{"compound": "La5Al5Sn", "space_group": "P-6m2", "method": "r2SCAN", "imaginary dielectric function ε_2 (interband only) at 3 eV": 16, "imaginary dielectric function ε_2 (interband only) at 5 eV": 7.4}
{"compound": "Bi2Rh2O7", "space_group": "Fd-3m", "method": "r2SCAN", "imaginary dielectric function ε_2 (interband only) at 3 eV": 4.6, "imaginary dielectric function ε_2 (interband only) at 5 eV": 11}
{"compound": "Ba3PtAg2", "space_group": "P2/m", "method": "r2SCAN", "imaginary dielectric function ε_2 (interband only) at 3 eV": 6.7, "imaginary dielectric function ε_2 (interband only) at 5 eV": 3.5}
{"compound": "Sc₂Cu₂Si₃", "space_group": "Cmcm", "method": "r2SCAN", "imaginary dielectric function ε_2 (interband only) at 3 eV": 16, "imaginary dielectric function ε_2 (interband only) at 5 eV": 10}
{"compound": "La₄Mg₃Ga", "space_group": "P4/mmm", "method": "r2SCAN", "imaginary dielectric function ε_2 (interband only) at 0.5 eV": 61, "imaginary dielectric function ε_2 (interband only) at 0.75 eV": 42, "imaginary dielectric function ε_2 (interband only) at 1 eV": 36, "imaginary dielectric function ε_2 (interband only) at 1.25 eV": 36, "imaginary dielectric function ε_2 (interband only) at 1.5 eV": 26, "imaginary dielectric function ε_2 (interband only) at 2 eV": 18}
{"compound": "BaIrPdGa₂", "space_group": "P4/nmm", "method": "r2SCAN", "imaginary dielectric function ε_2 (interband only) at 0.5 eV": 56, "imaginary dielectric function ε_2 (interband only) at 0.75 eV": 38, "imaginary dielectric function ε_2 (interband only) at 1 eV": 30, "imaginary dielectric function ε_2 (interband only) at 1.25 eV": 26, "imaginary dielectric function ε_2 (interband only) at 1.5 eV": 25, "imaginary dielectric function ε_2 (interband only) at 2 eV": 17}
{"compound": "PtCuAl₄", "space_group": "P4/mmm", "method": "r2SCAN", "imaginary dielectric function ε_2 (interband only) at 3 eV": 11, "imaginary dielectric function ε_2 (interband only) at 5 eV": 5.9}
{"compound": "Sr₈Pd₃Pt₂", "space_group": "Cmmm", "method": "r2SCAN", "imaginary dielectric function ε_2 (interband only) at 0.5 eV": 44, "imaginary dielectric function ε_2 (interband only) at 0.75 eV": 36, "imaginary dielectric function ε_2 (interband only) at 1 eV": 30, "imaginary dielectric function ε_2 (interband only) at 1.25 eV": 28, "imaginary dielectric function ε_2 (interband only) at 1.5 eV": 23, "imaginary dielectric function ε_2 (interband only) at 2 eV": 12}
{"compound": "CaGa3Ge", "space_group": "Cm", "method": "r2SCAN", "imaginary dielectric function ε_2 (interband only) at 0.5 eV": 20, "imaginary dielectric function ε_2 (interband only) at 0.75 eV": 25, "imaginary dielectric function ε_2 (interband only) at 1 eV": 28, "imaginary dielectric function ε_2 (interband only) at 1.25 eV": 31, "imaginary dielectric function ε_2 (interband only) at 1.5 eV": 31, "imaginary dielectric function ε_2 (interband only) at 2 eV": 30}
{"compound": "InPo", "space_group": "R3m", "method": "r2SCAN+rVV10", "imaginary dielectric function ε_2 (interband only) at 0.5 eV": 1.6, "imaginary dielectric function ε_2 (interband only) at 0.75 eV": 1.3, "imaginary dielectric function ε_2 (interband only) at 1 eV": 1.5, "imaginary dielectric function ε_2 (interband only) at 1.25 eV": 1.8, "imaginary dielectric function ε_2 (interband only) at 1.5 eV": 2.1, "imaginary dielectric function ε_2 (interband only) at 2 eV": 4.2}
{"compound": "LuAuSi", "space_group": "P6̄m2", "method": "r2SCAN", "imaginary dielectric function ε_2 (interband only) at 3 eV": 13, "imaginary dielectric function ε_2 (interband only) at 5 eV": 9.5}
{"compound": "Sc₆Rh₅Al₇", "space_group": "P6₃/mcm", "method": "r2SCAN", "imaginary dielectric function ε_2 (interband only) at 0.5 eV": 77, "imaginary dielectric function ε_2 (interband only) at 0.75 eV": 54, "imaginary dielectric function ε_2 (interband only) at 1 eV": 38, "imaginary dielectric function ε_2 (interband only) at 1.25 eV": 40, "imaginary dielectric function ε_2 (interband only) at 1.5 eV": 31, "imaginary dielectric function ε_2 (interband only) at 2 eV": 16}